Computed values

Compound	Symmetry	Case	Theory	Remark	Result	expt.
regular aluminum–oxygen bond near the interface of Al₂SiO₅ on GaN(0001)	-	1.4 Å into the amorphous Al2SiO5 from interface 1, the Ga face, (0001), of GaN against Al2SiO5, total charge 0, reaction: Al-O + H2 → Al-H + H-O	HISS + transition-state theory with a kT/h prefactor	one path at one site in one model; the bonds that change differ from those named; not checked against measurements	log10 of the ZPE-corrected forward rate constant in s⁻¹ at 125 °C -21.0; log10 of the ZPE-corrected forward rate constant in s⁻¹ at 400 °C -6.9; log10(k_rev/s⁻¹) with zero-point energy correction at 125 °C 5.8; log10(k_rev/s⁻¹) with zero-point energy correction at 400 °C 8.9	-
the gas-phase ion-pair formation e⁻ + MgCl(NEtMe) → MgCl⁻ + NEtMe⁺ (rearranged) + e⁻	-	-	B2GP-PLYP-D3(BJ)//ωB97X-D3(BJ)	not checked against measurements	thermodynamic threshold energy at 0 K 6.60 eV	-
Rh(CH2CHCHCH2)Cp adsorbed on Rh(111) precovered with 12.7 H per nm²	-	1.57 nm² cell	RPBE//rev-vdW-DF2	the same calculation in rev-vdW-DF2 missed its lab check on clean surfaces	formation energy (against Rh(CH2CHCHCH2)Cp(g)) 0.44 eV; adsorption energy difference from the bare surface (positive if weaker) 1.01 eV	-
non-crystalline Ga-Zn oxide of metal composition Ga:Zn = 1:5	-	O atom (bonded to 4 Zn; 2.65 Å from the defect) at interstitial H (charge +1; as a hydroxyl; nearest metals Zn at 2.4 Å, Zn at 2.5 Å, Zn at 2.5 Å, Zn at 2.6 Å and Zn at 2.8 Å)	DFT (r2SCAN)	such values missed their lab check; a learned potential made the glass; includes a lasting rearrangement of the glass; the sign means little, as η is near 1	¹⁷O quadrupolar coupling constant C_Q 1.78 MHz; asymmetry ηQ of the quadrupole coupling tensor 0.93	-
Si	Fd3̄m	Ni on Si's site at the Frank partial of vacancy type, Burgers vector 1/3⟨111⟩, line along ⟨110⟩, fault plane (111), core structure: 5/7 ring, with every atom fourfold, one defect per 15.4 Å of line	DFT (r2SCAN)	-	Ni nearest-neighbour distance at the dislocation core (q = 0) 2.18 Å; net atomic charge of Ni at the dislocation core from Löwdin population analysis, charge state 0 0.54 e; distance of the lowest-energy site from the dislocation core centre, charge state 0 1.0 Å; excess Voronoi volume of its most stable site in the clean dislocation core, for charge state 0 -5.0 %	-
Ge(110) with one H on each top Ge atom	-	etch step (*Ge)(*GeH)2GeCl + Cl(g) → (*GeH)2GeCl2 + *Ge• (Cl• breaking the Ge-Ge back bond), 1.36 nm² cell	r2SCAN+rVV10	without the halogen atom's spin-orbit coupling	zero-point energy correction to the reaction energy, from separated reactants to product 0.03 eV	-
Re (101̄1) surface	P6₃/mmc	16.8 Å slab, relaxed in the 1×1 cell, cut between atomic planes 1.75 Å apart	DFT (r2SCAN)	in r2SCAN the structure is unstable, or nearly so, even before it's strained	workfunction 5.0 eV	Re (hcp, P63/mmc): work function = 5 eV (photoelectric)
a Si dangling bond (backed by three O) near the interface of SiO2 on Si0.5Ge0.5(001) strained to Si	-	3.6 Å into the amorphous SiO2 from interface 2, total charge 0, reaction: Si-H + HCl → Si-Cl + H2	hybrid DFT (HSE06)	one path at one site in one model; not checked against measurements	energy of the initial state with respect to a lone neutral passivated site and a free HCl molecule 0.11 eV; energy of the transition state with respect to a lone neutral passivated site and a free HCl molecule 1.78 eV; reaction energy ΔEr with non-interacting reactants and non-interacting products -0.67 eV	-
monoclinic HfO2	P21/c	W on Hf's site next to interstitial H, charge 0, spin 1/2, about C1 symmetry, nucleus: Hf with 7 O at 2.04 to 2.26 Å, 3.34 Å from the atom with the most spin	r2SCAN on HSE06 geometries	-	net unpaired spin inside the atomic Voronoi polyhedron 0.007 electrons	-
(2×2)-O/Ru(0001) (0.25 ML, hcp hollow)	-	surface O atom (bonded to Ru, and to Si of the adsorbate; 0.8 Å above the adsorbate-free surface's top heavy atom) beside reacted SiH3(NEt2) (split into C4H11NSi (on O and Ru) and 2 × H (on Ru)), coverage 0.99 per nm²	RPBE ΔSCF on r2SCAN+rVV10 geometries	its lab check passed, but had no case like this; other products may be lower	O 1s BE (vs. EF, one-point calibration to experiment) 529.28 eV	-
intermediate of the gas-phase addition Ta((CH3)3CN)(N(CH3)2)3 + SiH2Cl2 → Ta(SiH2ClNC(CH3)3)(N(CH3)2)3Cl	-	singlet, with both the old and the new bonds	ωB97X-D3(BJ)	-	Si–Cl distance (bond broken in the reaction) 2.15 Å; Mayer bond order of the reaction's scissile Si–Cl bond 0.83; d(Ta–Cl) for the bond formed by the reaction 2.67 Å; Ta-Cl Mayer bond order (bond formed by the reaction) 0.40; d(Si–N) for the bond formed by the reaction 1.92 Å; Si-N Mayer bond order (bond formed by the reaction) 0.73	-
solid Cr(C10H21O)3O (C10H21O has SMILES CC(C)(C)C(C)([O-])C(C)(C)C)	-	molecular crystal, space group C2/c, 4 formula units per primitive cell	PBE0-D4//rev-vdW-DF2	the same calculation in rev-vdW-DF2 missed its lab check on differences between like compounds	static sublimation energy without vibrational contributions 125.3 kJ/mol; estimated sublimation enthalpy ΔH_sub at 298 K (static ΔE_sub − 2RT) 120.4 kJ/mol; DFT-D4 dispersion term in the electronic sublimation energy 157.8 kJ/mol	-
rhombohedral perovskite LaAlO₃	-	Ni_Al, in its lowest form at each charge	hybrid DFT (HSE06)	not checked against measurements	(+/0) level relative to the valence band maximum 1.27 eV	-
bare (110)-oriented surface of rutile-structured TiO₂	-	O atom (in ClMoO2; bonded to Mo, and to Ti of the surface) of reacted MoO2Cl2 (split into ClMoO2 (on O and Ti) and Cl (on Ti)), coverage 0.87 per nm²	r2SCAN+rVV10	other products may be lower	interatomic distance between bonded O and Mo atoms 1.75 Å; bond length between adsorbate O and surface Ti 2.10 Å; height relative to the topmost heavy atom of the surface before adsorption 0.8 Å	-
bare Ir(111)	-	ordered monolayer of the thiol C6H5F9S (R-SH → RS* + ½ H2, R = 1H,1H,2H,2H-perfluorohexyl)	rev-vdW-DF2	this kind of calculation missed its lab check	energetically most favorable coverage on a per-molecule basis (out of 2.24, 2.62 and 3.14) 2.62 molecules/nm²	-
pristine (11̄02) face of the α polymorph of Al₂O₃	-	ordered monolayer of the alcohol C18H38O (R-OH → RO* + H*, R = octadecyl, H* on a surface anion), 2.74 molecules per nm², 2 per cell	rev-vdW-DF2	this kind of calculation missed its lab check; such tilts were far too large	average cant angle of the tails, measured from the surface normal 61.5 °	-
reaction 1/2 [Cu(Me-amd)]2(g) + 1/4 O2(g) → Cu(s) + 2/3 HMe-amd(g) + 1/3 CH3NC(CH3)NCO(g) + 1/6 H2O(g)	-	HMe-amd: N,N'-dimethylacetamidine, Me-amd: N,N'-dimethylacetamidinate	ωB97M-V with measured sublimation enthalpies	this method missed its lab check	ΔH(298 K) of reaction -1.26 eV	-
gaseous RhCp2	-	name: bis(cyclopentadienyl)rhodium	binary-encounter-Bethe (BEB) theory on G0W0 levels//ωB97X-D3(BJ)	not checked against measurements	electron-impact total ionization cross section (TICS) at 50 eV 31.6 Å²; electron-impact total ionization cross section (TICS) at 70 eV 32.9 Å²; electron-impact total ionization cross section (TICS) at 100 eV 31.7 Å²; electron-impact total ionization cross section (TICS) at 200 eV 25.0 Å²; electron-impact total ionization cross section (TICS) at 500 eV 14.6 Å²; electron-impact total ionization cross section (TICS) at 1000 eV 8.87 Å²	-
amorphous In-Ga-Zn oxide (In:Ga:Zn = 1:4:1)	-	O atom (of a hydroxyl; neighbours Ga at 1.93 Å (which has 4 O), In at 2.21 Å (5 O); H at 0.974 Å; 0.97 Å from the defect) at interstitial H (charge +1; as a hydroxyl; nearest metals Ga at 2.4 Å, Ga at 2.6 Å, In at 2.6 Å, Zn at 2.8 Å and In at 3.3 Å), 1 eV broadening, energy scale calibrated to ZnO's measured peak	r2SCAN with a full core hole	not checked against measurements; a learned potential made the glass; includes a lasting rearrangement of the glass	O K-edge XAS peak cross-section (1st of 2 peaks) 1.38 Mb; σ_peak (O K-edge, 2nd of 2 peaks) 0.46 Mb	-
cubic In₂O₃	-	Niᵢ, charge +2, 2 unpaired electrons, no free-carrier scattering, 1e20 defects/cm³	HSE06 (partly with r2SCAN force constants) + T-matrix and Boltzmann transport	the same calculation in r2SCAN missed its lab check on dopants that give free carriers; the defect's scattering is probably a little low; leaves out scattering by the defect's spin or reorientation	κL reduction at 300 K 15 %; thermal resistivity increment ΔW (300 K) 14 m K/kW	-
amorphous In-Ga-Zn oxide (In:Ga:Zn = 2:1:3)	-	O atom (neighbours Ga at 1.85 Å (which has 4 O), Zn at 2.06 Å (4 O), Zn at 2.13 Å (4 O), In at 2.17 Å (6 O); 2.68 Å from the defect) at an O vacancy with one H 2.2 Å away (charge -1; as H on metal; the missing O was bonded to 1 Ga and 2 Zn; the metals nearest to the vacant site are In at 1.6 Å, In at 1.8 Å, Ga at 2.5 Å, Zn at 2.6 Å and Zn at 3.2 Å)	LAK ΔSCF on r2SCAN geometries	not checked against measurements; a learned potential made the glass; the structure isn't a minimum in HSE06; metals trap two of the electrons, and in HSE06 such forms are almost never as stable as charge +1; includes a lasting rearrangement of the glass; without the cell's charged background, about 0.2 eV higher per unit of positive charge	O 1s binding energy relative to the average for oxygen in the defect-free film 0.35 eV	-
Al₃Sc	Pm3̄m	L12 structure, in shear on (111) along [-1-12], other stresses relaxed	DFT (r2SCAN)	past the first instability in r2SCAN	minimum eigenvalue of the acoustic tensor at 21% shear strain 25.1 GPa; minimum eigenvalue of the acoustic tensor at 24.5% shear strain 17.2 GPa; minimum eigenvalue of the acoustic tensor at 28% shear strain 9.6 GPa	-
reaction Ru(acac)2(CO)2* → Ru(CH3C(O)CC(CH3)O)(acac)(CO)2* + H* on Al-terminated RuAl(100) precovered with 2.5 CH3 per nm²	-	1.61 nm² cell, acac: acetylacetonate	rev-vdW-DF2	the barrier may be far too high, as the path may not begin at the reactant's lowest pose	C-H separation at the saddle point for the dissociating bond 1.52 Å; TS imaginary mode frequency with a frozen slab (absolute value) 1150 1/cm; transition-state net Bader charge of the adsorbate -3.15 e; change in forward activation energy on including zero-point energy -0.18 eV	-
4H-SiC	-	nearest-neighbor Ge_Si–Be_Si pair, 4H polytype, charge -1, spin 1/2, on the hexagonal site of Si and the hexagonal site of Si, about C1 symmetry, nucleus: Si with 4 C at 1.85 to 1.90 Å, 1.85 Å from the atom with the most spin, mean of 2 alike	DD-PBE0 on HSE06 geometries	the isotropic part lacks core polarization	isotropic hyperfine interaction with the ²⁹Si nucleus 22.1 MHz; silicon-29 dipolar hyperfine coupling constant (A∥ − A_iso)/2 0.44 MHz	-
ordered Hf₀.₅Zr₀.₅O₂	Pc	nearest-neighbor Ga_Hf–F_O pair, polar orthorhombic phase, Hf and Zr in alternate (001) planes, charge -1, spin 1/2, on the O site with 2 Hf and 1 Zr at a mean 2.11 Å, about C1 symmetry, nucleus: O with 1 Ga at 2.00 Å and 2 Zr at 2.01 to 2.12 Å, 2.0 Å from the atom with the most spin	hybrid DFT (HSE06)	this charge is never the stable one	Np↑ − Np↓ in the atom's PAW sphere 0.028 electrons	-
monoclinic ZrO2	P21/c	Tc on Zr's site, net spin 1 μB at charge -2 and 2 μB at charge -3	DFT (r2SCAN)	the spin is unsure; a lower electronic state was found; one charge is never the lowest (negative U); one vibration describes it poorly; one charge would lose its carrier to a band; the host also self-traps holes; such values missed their lab check	emission FWHM at 0 K for hole capture in charge state -3 0.42 eV	-
cubic SrTiO₃ (Pm-3m) doped with Ce on 6.25% of the Ti sites (1.0×10²¹ cm⁻³)	-	periodic array of neutral dopants, at the undoped r2SCAN lattice, no spin-orbit coupling	TASK on r2SCAN geometries	not checked against measurements; forms that distort the whole host were lower	mean energy of the Ce f level in the conduction band (above the valence band edge) 3.78 eV; bottom of the Ce f level in the conduction band (above the valence band edge) 3.30 eV; top of the Ce f level in the conduction band (above the valence band edge) 4.35 eV; filling of the Ce f level in the conduction band 0.0 %; share on Ce of the Ce f level in the conduction band 60 %	-
Pd_Ni defect 4.2 Å beneath the Al/Ni-terminated (110) surface of NiAl	-	-	RPBE on rescaled rev-vdW-DF2 geometries	the same calculation in rev-vdW-DF2 missed its lab check on pure metals	substitution energy of Pd for Ni relative to solid Pd and ferromagnetic bulk Ni -0.20 eV	-
bilayer of H-MoSTe (Te-Mo-S from the bottom) on H-MoSTe (S-Mo-Te from the bottom) in AbA BcB stacking	-	sites lettered from the bottom, anions in capitals	r2SCAN+rVV10	not checked against measurements	2D electron density lost by the bottom layer to the top layer 0.44 ×10¹² cm⁻²	-
amorphous In-Zn oxide (In:Zn = 1:5)	-	Zn atom (bonded to 4 O and 1 H; to 4 O without the defect; 1.76 Å from the defect) at interstitial H (charge -1; as H on metal; nearest metals Zn at 1.7 Å, Zn at 1.8 Å, Zn at 2.2 Å, Zn at 2.7 Å and Zn at 2.7 Å)	LAK on r2SCAN geometries	such values missed their lab check; a learned potential made the glass; usually not the lowest form at this charge	QCC C_Q for Zn-67 18.8 MHz	-
bare TiN(100)	-	F atom (in C4F5; bonded to C, and to Ti of the surface) of reacted hexafluorobutadiene (split into C4F5 (on Ti) and F (on Ti)), coverage 0.86 per nm²	r2SCAN ΔSCF on r2SCAN+rVV10 geometries	not checked against measurements; other products may be lower	EB(F 1s) plus adsorbate-free surface work function, minus EB of F bonded to C in gaseous C₄F₆ (F–C 1.35 Å) -3.43 eV; initial-state part of the F 1s shift (relative to F bonded to C in gaseous C4F6, F-C 1.35 Å, after adding the adsorbate-free surface's work function) -0.99 eV; final-state (screening) part of the F 1s shift (relative to F bonded to C in gaseous C4F6, F-C 1.35 Å, after adding the adsorbate-free surface's work function) -2.44 eV	-
the reaction Mo(NH2)(HI)I2* → Mo(NH2)I2* + HI* on Mo/N-terminated β-Mo2N(001)	-	-	harmonic transition-state theory on r2SCAN+rVV10//rev-vdW-DF2	the same calculation in rev-vdW-DF2 missed its lab check on barriers; the program warned about an electronic state	common logarithm of the rate constant of the back reaction in s⁻¹ per site, at 300 °C and unit coverages 6.9	-